compound, space group, functional, remark, ΔEf [eV atom⁻¹]
SnGeSe2, P4/mmm, DFT (r2SCAN), -, -0.24
Zr8C3N5, Cm, PET-OMat-S (machine-learned potential), -, -1.52
TiTaSi2, Pmm2, DFT-PBEsol, -, -0.46
Nb2S5, Pbam, DFT-PBEsol, -, -0.63
AuCuSn2, Pmma, DFT (r2SCAN), doubtful: it includes the strain energy of another functional's geometry, -0.05
Al2NP, Ima2, PET-OMat-S (machine-learned potential), -, -0.73
SnSiO4, F-43m, DFT (LDA), -, -2.11
TaPbS2, P63/mmc, DFT (r2SCAN), -, -1.01
In4Se3S, P3m1, PBEsol+D3(BJ), doubtful: it includes the strain energy of another functional's geometry, -0.46
AuCu3-type ScIn3, Pm-3m, DFT-PBEsol, -, -0.37
TaZrCN, P4/mmm, PET-OMat-S (machine-learned potential), -, -1.17
åkermanite-type Sr2CoSi2O7, -, PBE+U, -, -3.10
Ba2GaSbO6, P4/mmm, DFT (r2SCAN), -, -2.39
Ag3Cu3Al2, Pmm2, DFT-PBE, -, -0.06
Sb3Ga2PAs4, R3m, DFT-PBEsol, "doubtful: the cells may differ in a second way, such as a distortion that only some of them made, so their differences needn't come from the stated change", -0.07
Ta5SiC6, P31m, DFT-PBEsol, -, -0.24